Calculated properties

r2SCAN gives missing oxygen atom in amorphous In-Al oxide with an In-to-Al atomic ratio of 2:1 (E_F = E_CBM, μ = ½E(O2)) (remark: a learned potential made the glass; not checked against measurements) a formation energy spread (1σ) over sites at charge +2 of 0.72 eV.

r2SCAN predicts that substitutional N on the O site in amorphous Ga-Zn-O (Ga:Zn = 1:2) (E_F at the conduction band edge, referenced to half the total energies of N2 and O2) (remark: a learned potential made the glass; not checked against measurements, and a related check on crystals missed) has a formation energy spread (1σ) over sites at charge +1 of 0.47 eV and a formation energy spread (1σ) over sites at charge -1 of 0.31 eV.